formula; case; method; remark; quadrupole coupling C_Q of ¹⁷O [MHz]
Ga2O3 in the amorphous phase; O atom (bonded to 3 Ga at 1.88 to 1.92 Å) (the higher in coupling of 2 such), quenched, defect-free, sample ID 2; LAK on r2SCAN geometries; "such values missed their lab check; a learned potential made the glass"; 5.02